Computed values

Ag2 K1 Rb1 Te2 (P3̄m1, no. 164), (112̄0) facet, 11.8 Å film; r2SCAN; electron affinity 2.83 eV
Al2 As2 Ga1 Sb1 (Imm2, no. 44), (010) facet, 18.5 Å film; r²SCAN+D3(BJ)-ATM; electron affinity 4.02 eV
LaTeO4F (C2/m), (110) surface, 11.8 Å film; SG4; electron affinity 5.22 eV
HfSnGe2O8 (Imm2), (010) surface, 9.9 Å film; HISS; electron affinity 4.51 eV
LaAt3, sheet; HISS; electron affinity 3.44 eV
Ca1 Ge1 Mg1 (Pnma, no. 62), (100) facet, 14.8 Å film; r²SCAN+rVV10; electron affinity 1.84 eV
Cl4 Fe1 K1 (P2₁/c, no. 14), (001) facet, 14.6 Å film; LDA; electron affinity 6.09 eV
Co1 P1 Te1 (P2₁3, no. 198), (001) facet, 11.5 Å film; r2SCAN; electron affinity 4.65 eV
IrF3 (R-3c), (10-10) surface, 5.7 Å film; HSE06; electron affinity 5.38 eV
KNaPdS2 (Cmc21), (010) surface, 16.5 Å film; r2SCAN; electron affinity 3.35 eV
Bi1 Cl1 F2, (001)-cut slab, about 14 Å thick (on the ordered crystal's own axes), with H for the outermost F; LDA; electron affinity 4.24 eV
delta-GaSe, two-dimensional (2D) nanosheet, 1 layer; r²SCAN+rVV10; electron affinity 3.53 eV; vs measured: GaSe (phase not stated): electron affinity 3.35 eV
Br1 H1 I1 Y1, neutral Br vacancy in a sheet, 36-atom cell; vdW-DF2 (remark: doubtful); electron affinity 3.83 eV
Bi3 In1 Te6 (Cmc2₁, no. 36), (010) facet, 7.6 Å film; SCAN+rVV10; electron affinity 4.42 eV
Br6 Cs1 Ge1 Sb1 (P312, no. 149), (112̄0) facet, 10.8 Å film; MGGAC; electron affinity 3.79 eV
ordered Mg₀.₅Hg₀.₅S, (010)-cut slab, about 9 Å thick (on the ordered crystal's own axes), with Zn for the outermost Hg; PBEsol+U; electron affinity 4.17 eV